- HgCdTe2 (P-4m2), In on the Cd site, at the defect's most favorable μ limit: r²SCAN+rVV10 with HSE06 band edges defect formation energy at the valence band maximum (q = +1) -0.51 eV, defect formation energy at the valence band maximum (q = 0) 0.21 eV
- La4Al2O9 (P21/c), La vacancy, 4e (0.17, 0.63, 0.57): r²SCAN with HSE06 band edges (remark: further charges may be stable) 0–0 transition energy for electron capture starting from charge state 0 3.89 eV, Franck–Condon relaxation energy on electron trapping by the 0 charge state 1.48 eV, peak photon energy emitted if electron capture by the 0 charge state is radiative 2.41 eV, 300 K emission peak width (FWHM) for capture of a CBM electron by the 0 charge state 0.86 eV
- cubic Laves phase LaMg2(1 0 0), top layer half a plane of Mg, then La: DFT-r2SCAN isotropic surface stress f (tensile positive) 0.5 N/m
- Li2AgPb(1 1 0) (F-43m), top layer Li2AgPb, then Li2AgPb: DFT-r2SCAN Δz of surface Li (positive away from the slab center) -0.10 Å, Δz of surface Ag (positive away from the slab center) -0.33 Å, Δz of surface Pb (positive away from the slab center) 0.29 Å
- Fe7Si(0 0 1) (I4/mmm), top layer FeSi, then 2 Fe and, on the other side, top layer 2 Fe, then 2 Fe and 2 Fe: DFT-r2SCAN average surface energy of the two slab faces 2.20 J m-2, mean surface stress (fxx + fyy)/2 (tension positive) 2.0 N/m
- Bi2Te2Se0.467S0.533 (R-3m), random alloy: r²SCAN+rVV10 volume 32.4 Å3/atom
- triclinic CaGe2O5, N on the O site, crystallographic site 2i, (x, y, z) = (0.38, 0.23, 0.07): r²SCAN with HSE06 band edges 300 K emission peak width (FWHM) for capture of a CBM electron by the 0 charge state 0.71 eV
- CoPt2(0 0 1) (I4/mmm), top layer Pt, then Co: DFT-r2SCAN γ_surf 1.62 J m-2
- Mg6TiO8 (Fm-3m), Cl on the O site, 24e (0.23, 0, 0): r²SCAN with HSE06 band edges number of unpaired electrons in the +1 charge state 0.00, number of unpaired electrons in the 0 charge state 1
- Pr6RuBr10 (P-1): r²SCAN+rVV10 closest Pr–Ru contact distance 2.73 Å, closest Pr–Br contact distance 2.91 Å
- Cu3AsSe2S2(1 0 0) (Fmm2), top layer Cu2S2, then CuAsSe2: DFT-r2SCAN work function φ 5.55 eV
- antiperovskite Sc3InN(1 1 1) (Pm-3m), top layer half a plane of N, then Sc3In: DFT-r2SCAN work function φ 4.24 eV